Calculated properties

At the r2SCAN+rVV10 level, the antipolar Pbca phase of Hf$_{0.5}$Zr$_{0.5}$O$_{2}$ with La substituted on 6.25% of the cation sites and 1.56% of the O sites vacant for charge compensation (in-plane lattice fixed to the polar phase's (001) plane at +3% biaxial strain, most stable orientation of this phase, one Hf$_{15}$Zr$_{15}$La$_{2}$O$_{63}$ special quasirandom structure) shows a mean atomic charge of La from Bader analysis of 2.15 e, a mean atomic charge of Hf from Bader analysis of 2.73 e, a mean atomic charge of Zr from Bader analysis of 2.68 e and a mean atomic charge of O from Bader analysis of -1.36 e.

At the r2SCAN+rVV10 level, polar orthorhombic (Pca21) Hf0.5Zr0.5O2 with La on 6.25% of the cation sites, Sc on 6.25% of the cation sites and compensating vacancies on 3.12% of the O sites (stress-free, one quasi-random Hf14Zr14La2Sc2O62 cell) (remark: the polar phase is strongly distorted) shows a mean atomic charge of La from Bader analysis of 2.15 e, a mean atomic charge of Hf from Bader analysis of 2.72 e, a mean atomic charge of Zr from Bader analysis of 2.68 e, a mean atomic charge of Sc from Bader analysis of 2.13 e and a mean atomic charge of O from Bader analysis of -1.36 e.

According to r2SCAN+rVV10, tetragonal (P42/nmc) HfO$_{2}$:La with La at a cation-site fraction of 6.25% and compensating V_O at an O-site fraction of 1.56% (in-plane lattice fixed to the polar phase's (111) plane at +2% biaxial strain, most stable orientation of this phase, one Hf$_{30}$La$_{2}$O$_{63}$ special quasirandom structure) (remark: the tetragonal cell is distorted, and is tetragonal only on average) has a mean atomic charge of La from Bader analysis of 2.16 e, a mean atomic charge of Hf from Bader analysis of 2.73 e and a mean atomic charge of O from Bader analysis of -1.37 e.

At the r2SCAN+rVV10 level, the antipolar Pbca phase of ZrO$_{2}$ with 12.5% cation-site La and 6.25% anion-site F substitution (no applied stress, one SQS realization with cell contents Zr$_{28}$La$_{4}$O$_{60}$F$_{4}$) shows a mean atomic charge of La from Bader analysis of 2.17 e, a mean atomic charge of Zr from Bader analysis of 2.69 e, a mean atomic charge of O from Bader analysis of -1.34 e and a mean atomic charge of F from Bader analysis of -0.81 e.